First-principles data

crystal, symmetry, case, functional, median free path (heat carriers) [nm], median speed (heat carriers) [km/s], median lifetime (heat carriers) [ps]
Al2CO, I-42d, at 300 K, DFT (r2SCAN), 38, 5.5, 6.4
Ca2Mn2O2SeS, Cm, at 300 K, DFT (r2SCAN), 31, 2.5, 11
Ba3Si2B6O16, P-1, at 600 K, DFT (r2SCAN), 5.7, 2.7, 2.7
AuAl, P2_1/m, at 300 K, DFT (r2SCAN), 24, 1.8, 12
Cs4K2CuSi2O8, P42/mnm, at 300 K, DFT (r2SCAN), 12, 1.7, 5.5
AcHS, P6_3/mmc, at 600 K, DFT (r2SCAN), 15, 2.2, 6.9
LiYSiO4, P21/c, at 600 K, DFT (r2SCAN), 17, 3.4, 4.0
ZnGa2Se2S2, C2, at 300 K, DFT (r2SCAN), 140, 2.4, 51
La6MnGe2S14, P3, at 300 K, DFT (r2SCAN), 64, 2.5, 15
Mg3Ta6O11, P-3m1, at 600 K, DFT (r2SCAN), 59, 3.1, 19
KBa3NbO6, R-3c, at 300 K, DFT (r2SCAN), 32, 2.3, 13
scheelite lithium yttrium tetrafluoride, -, at 600 K, DFT (r2SCAN), 13, 2.8, 3.8
Ca2MgAs2, Cmc2_1, at 300 K, r2SCAN+rVV10, 24, 2.6, 9.1
K2NaAlP2, Ibam, at 300 K, r2SCAN+rVV10, 25, 2.6, 8.2
Ba2Y2O5, C2/m, at 600 K, DFT (r2SCAN), 18, 2.8, 5.7
CoFeF4, P2_1/c, at 300 K, r2SCAN+U, 18, 2.9, 5.3